Computed values

According to HSEsol, neutral antisite Hf on the Rh sublattice in RhZrHf₂ (P4/mmm, no. 123) (32-atom supercell) has a density of electronic states g(E) within roughly 0.4 eV on either side of the Fermi level of 0.808 states/eV per atom.
According to MS-PBEl, neutral antisite Hf on the In sublattice in InZr₃Hf₃ (P6₃/m, no. 176) (28-atom supercell) has a density of electronic states g(E) within roughly 0.4 eV on either side of the Fermi level of 1.002 states/eV per atom.
According to r2SCAN+D3(BJ)+SOC, AgRu₅Y₆ (Immm, no. 71) has a density of electronic states g(E) within roughly 0.4 eV on either side of the Fermi level of 0.576 states/eV per atom.
According to HSE06 hybrid DFT, NiRu₂Mo (P4/mmm, no. 123) has a density of electronic states g(E) within roughly 0.4 eV on either side of the Fermi level of 0.469 states/eV per atom.
According to HSE06 hybrid DFT, Fe-site Al in Fe₄TaHf (F4̄3m, no. 216) (sublattice concentration 1/16) has a density of electronic states g(E) within roughly 0.4 eV on either side of the Fermi level of 0.419 states/eV per atom, a spin polarization around the Fermi energy of 32.44 % and a maximum spin magnetic moment on a single atom of 2.877 μ_B.
At the vdW-DF2 level, Sr-site La in Ca₄Sr₄Ba₅ (P1̄, no. 2) (sublattice concentration 1/8) shows a density of electronic states g(E) within roughly 0.4 eV on either side of the Fermi level of 1.305 states/eV per atom.
According to GGA-PBEsol, AuPtNb₁₀ (P1̄, no. 2) has a density of electronic states g(E) within roughly 0.4 eV on either side of the Fermi level of 0.884 states/eV per atom, a Hill-averaged shear modulus GH of 58.87 GPa, a Hill-averaged Young's modulus of 160.7 GPa, a highest zone-center phonon frequency of the computed cell of 239.5 cm^-1, a Nb₅Pt–Nb₅Au mixing energy (C2/m endmembers as reference) of 2.816 meV/atom and a νH of 0.365.
According to AM05, Ag substituting for As in Cu3AsSe4 (I-42m) (1 in 4) has a density of electronic states g(E) within roughly 0.4 eV on either side of the Fermi level of 0.492 states/eV per atom.
At the r2SCAN+D3(BJ)-ATM level, monoclinic NbTe₂ shows a density of electronic states g(E) within roughly 0.4 eV on either side of the Fermi level of 0.429 states/eV per atom.
According to HSE06 hybrid DFT, Ca2AlO4 (I4/mmm) has a density of electronic states g(E) within roughly 0.4 eV on either side of the Fermi level of 0.529 states/eV per atom.
At the HSE06 hybrid DFT level, As-site P (4-fold site) in NiSrAs₂ (C2/c, no. 15) (sublattice concentration 1/16) shows a density of electronic states g(E) within roughly 0.4 eV on either side of the Fermi level of 0.294 states/eV per atom.
At the r2SCAN meta-GGA level, neutral antisite Ga on the Co sublattice in Ga₃Co₃Ge (R3̄m, no. 166) (28-atom supercell) shows a density of electronic states g(E) within roughly 0.4 eV on either side of the Fermi level of 0.428 states/eV per atom, a spin polarization around the Fermi energy of -6.43 %, a total spin moment per cell of 6.972 μ_B and a maximum spin magnetic moment on a single atom of 0.747 μ_B.
At the r2SCAN meta-GGA level, Au₄RhMg₂ (I4/mmm, no. 139) shows a density of electronic states g(E) within roughly 0.4 eV on either side of the Fermi level of 0.365 states/eV per atom.
According to HSE03+SOC, C substituting for P in V5P3 (P63/mcm) (1 in 12) has a density of electronic states g(E) within roughly 0.4 eV on either side of the Fermi level of 0.621 states/eV per atom.
At the HSE12s level, Ga₆La (P4/nbm, no. 125) (remark: doubtful) shows a density of electronic states g(E) within roughly 0.4 eV on either side of the Fermi level of 0.102 states/eV per atom.
At the r2SCAN+SOC level, IrMo₃ (Pm3̄n, no. 223) shows a density of electronic states g(E) within roughly 0.4 eV on either side of the Fermi level of 1.035 states/eV per atom.
According to GGA-PBEsol, Hf substituting for Ta in TiTa2 (I4/mmm) (1 in 18) has a density of electronic states g(E) within roughly 0.4 eV on either side of the Fermi level of 1.569 states/eV per atom.
According to r2SCAN meta-GGA, Ga₆RhLa (P4/mmm, no. 123) has a density of electronic states g(E) within roughly 0.4 eV on either side of the Fermi level of 0.310 states/eV per atom.
According to r2SCAN meta-GGA, W-site Cu in Rh₃W (P6₃/mmc, no. 194) (sublattice concentration 1/6) has a density of electronic states g(E) within roughly 0.4 eV on either side of the Fermi level of 0.795 states/eV per atom.
According to HSE06 hybrid DFT, neutral antisite Hf on the Zr sublattice in ordered Hf₀.₅Zr₀.₅As₀.₅P₀.₅ (P6̄m2, no. 187) (32-atom supercell) has a density of electronic states g(E) within roughly 0.4 eV on either side of the Fermi level of 0.233 states/eV per atom.
According to OFR2, Sn-site Bi in SnAg₃La₄ (I4/mmm, no. 139) (sublattice concentration 1/4) has a density of electronic states g(E) within roughly 0.4 eV on either side of the Fermi level of 1.036 states/eV per atom.
At the WC level, HfZrMoSi2 (Cmmm) shows a density of electronic states g(E) within roughly 0.4 eV on either side of the Fermi level of 0.392 states/eV per atom.
At the DFT-LDA level, W-site Sb in AlWO₄ (Cmmm, no. 65) (sublattice concentration 1/4) (remark: doubtful: the average over energy may be far from the value at the Fermi level itself, and can even change the other way) shows a density of electronic states g(E) within roughly 0.4 eV on either side of the Fermi level of 0.250 states/eV per atom.
According to GGA-PBEsol, Al-site Hg (next to 6 Al and 6 Ti) in Al₂Ti (I4₁/amd, no. 141) (sublattice concentration 1/16) has a density of electronic states g(E) within roughly 0.4 eV on either side of the Fermi level of 0.467 states/eV per atom.
At the HSE06 hybrid DFT level, Bi at a substitutional site in Pt (sublattice concentration 1/27) shows a density of electronic states g(E) within roughly 0.4 eV on either side of the Fermi level of 1.093 states/eV per atom.
At the HSE06 hybrid DFT level, a neutral Ag vacancy in AgAuMg₂ (P4/mmm, no. 123) (32-atom supercell) shows a density of electronic states g(E) within roughly 0.4 eV on either side of the Fermi level of 0.252 states/eV per atom.
According to HSE06 hybrid DFT, Ni substituting for Co in InCoSb (F-43m) (1 in 8) has a density of electronic states g(E) within roughly 0.4 eV on either side of the Fermi level of 0.417 states/eV per atom.
At the DFT-LDA level, a neutral Ti vacancy in YTi2Al4 (I4/mmm) (28-atom cell) shows a density of electronic states g(E) within roughly 0.4 eV on either side of the Fermi level of 0.938 states/eV per atom.
According to HSE06 hybrid DFT, neutral antisite Ga on the Ir sublattice in Ga₆IrBa (P4/mmm, no. 123) (32-atom supercell) has a density of electronic states g(E) within roughly 0.4 eV on either side of the Fermi level of 0.286 states/eV per atom.
At the GGA-PBEsol level, P-site As in In₂Ni₈P (P4/mmm, no. 123) (sublattice concentration 1/4) shows a density of electronic states g(E) within roughly 0.4 eV on either side of the Fermi level of 0.869 states/eV per atom.
According to AM05, Co substituting for Fe in Sc3FeSi3 (C2/m) (1 in 6) has a density of electronic states g(E) within roughly 0.4 eV on either side of the Fermi level of 0.649 states/eV per atom.
According to GGA-PBEsol, a neutral native Al interstitial in AlIn₅As₆ (P1̄, no. 2) (36-atom supercell) has a density of electronic states g(E) within roughly 0.4 eV on either side of the Fermi level of 0.416 states/eV per atom.